DFT results

gaseous RuHF3, name: trifluorohydridoruthenium | B2GP-PLYP-D3(BJ)//ωB97X-D3(BJ) (remark: a ground state's spin is unsure) | E(triplet) − E(singlet): 0.06 eV
gaseous ZrCp(NMe2)2⁻, singlet, anion of: (cyclopentadienyl)bis(dimethylamido)zirconium | B2GP-PLYP-D3(BJ)//ωB97X-D3(BJ) (remark: a ground state's spin is unsure; more diffuse functions might bind the anion more; the ion is at best metastable) | E(triplet) − E(singlet): 0.27 eV
gaseous Hf(MeCp)⁺, singlet, cation of: (methylcyclopentadienyl)hafnium | B2GP-PLYP-D3(BJ)//ωB97X-D3(BJ) (remark: a ground state's spin is unsure) | E(triplet) − E(singlet): 0.04 eV
gaseous Ru(NMe2)3⁺, singlet, cation of: tris(dimethylamido)ruthenium | r2SCAN-D4//ωB97X-D3(BJ) | E(triplet) − E(singlet): 0.20 eV
gaseous HfBr2, name: hafnium dibromide | r2SCAN-D4//ωB97X-D3(BJ) | E(triplet) − E(singlet): 0.17 eV
gaseous AsFCl⁻, singlet, anion of: chlorofluoroarsenic | r2SCAN-D4//ωB97X-D3(BJ) | E(triplet) − E(singlet): 0.02 eV
gaseous IrOCl4⁺, singlet, rearranged, cation of: tetrachlorooxoiridium | ωB97M-V//ωB97X-D3(BJ) | E(triplet) − E(singlet): 0.65 eV
gaseous PFBr⁻, singlet, anion of: bromofluorophosphorus | r2SCAN-D4//ωB97X-D3(BJ) | E(triplet) − E(singlet): 0.11 eV
gaseous Ir(PMe3)⁻, singlet, anion of: (trimethylphosphine)iridium | r2SCAN-D4//ωB97X-D3(BJ) (remark: a ground state's spin is unsure; more diffuse functions might bind the anion more; the ion is at best metastable) | E(triplet) − E(singlet): 0.17 eV
gaseous HfCl2, name: hafnium dichloride | PBE0-D3(BJ)//ωB97X-D3(BJ) | E(triplet) − E(singlet): 0.29 eV
gaseous Hf(NEt2)⁺, singlet, cation of: (diethylamido)hafnium | B2GP-PLYP-D3(BJ)//ωB97X-D3(BJ) | E(triplet) − E(singlet): 0.49 eV
gaseous Zr(NH2)2(NMe2)⁻, singlet, anion of: diamido(dimethylamido)zirconium | B2GP-PLYP-D3(BJ)//ωB97X-D3(BJ) | E(triplet) − E(singlet): 0.72 eV
gaseous RuI(CO)2⁺, singlet, cation of: dicarbonyliodoruthenium | r2SCAN-D4//ωB97X-D3(BJ) | E(triplet) − E(singlet): 0.41 eV
gaseous MoCp2F2, name: bis(cyclopentadienyl)difluoromolybdenum | r2SCAN-D4//ωB97X-D3(BJ) | E(triplet) − E(singlet): 0.36 eV
gaseous Y(MeCp)2⁻, singlet, anion of: bis(methylcyclopentadienyl)yttrium | PBE0-D3(BJ)//ωB97X-D3(BJ) | E(triplet) − E(singlet): 0.03 eV
gaseous Zr(NH2)(NMe2)2⁻, singlet, anion of: amidobis(dimethylamido)zirconium | PBE0-D3(BJ)//ωB97X-D3(BJ) | E(triplet) − E(singlet): 0.40 eV
gaseous IrOF3, name: trifluorooxoiridium | r2SCAN-D4//ωB97X-D3(BJ) | E(triplet) − E(singlet): 0.04 eV
gaseous ScF, name: scandium monofluoride | PBE0-D3(BJ)//ωB97X-D3(BJ) | E(triplet) − E(singlet): -0.01 eV
gaseous Zr(NEtMe)3⁻, singlet, anion of: tris(ethylmethylamido)zirconium | ωB97M-V//ωB97X-D3(BJ) (remark: more diffuse functions might bind the anion more) | E(triplet) − E(singlet): 0.34 eV
gaseous AlMe(hfac)⁻, singlet, anion of: (hexafluoroacetylacetonato)(methyl)aluminium | r2SCAN-D4//ωB97X-D3(BJ) (remark: a ground state's spin is unsure) | E(triplet) − E(singlet): -0.03 eV
gaseous IrOF4⁺, singlet, cation of: tetrafluorooxoiridium | r2SCAN-D4//ωB97X-D3(BJ) | E(triplet) − E(singlet): 0.33 eV
gaseous MoCl4Br⁺, singlet, cation of: bromotetrachloromolybdenum | B2GP-PLYP-D3(BJ)//ωB97X-D3(BJ) | E(triplet) − E(singlet): 0.97 eV
gaseous Ru(C2H4)(CO)2, name: dicarbonyl(ethylene)ruthenium | r2SCAN-D4//ωB97X-D3(BJ) | E(triplet) − E(singlet): 0.48 eV
gaseous W(C6H6)(CO)2, name: (benzene)dicarbonyltungsten | ωB97M-V//ωB97X-D3(BJ) | E(triplet) − E(singlet): 0.20 eV